stannite Cu2CdSiTe4 (I-42m, no. 121) by r²SCAN, on the structure from r²SCANh, of the electrons alone, at long wavelengths => refractive index in r2SCAN 3.257, birefringence in r2SCAN 0.094
HfSnO4 (P2/c, no. 13), temperature: 300 by r2SCAN => lattice thermal conductivity in its best direction at 300 K by the Boltzmann equation in r2SCAN 18.52 W/(m K), mean lattice thermal conductivity with one isotope of each element at 300 K by the Boltzmann equation in r2SCAN 16.00 W/(m K), share of the heat-carrying phonons' scattering that is by four-phonon collisions at 300 K by the Boltzmann equation in r2SCAN 2.6 %, free path beyond which half of the heat is carried at 300 K by the Boltzmann equation in r2SCAN 74.1 nm, lattice thermal conductivity along a at 300 K by the Boltzmann equation in r2SCAN 16.80 W/(m K), lattice thermal conductivity along b at 300 K by the Boltzmann equation in r2SCAN 12.35 W/(m K)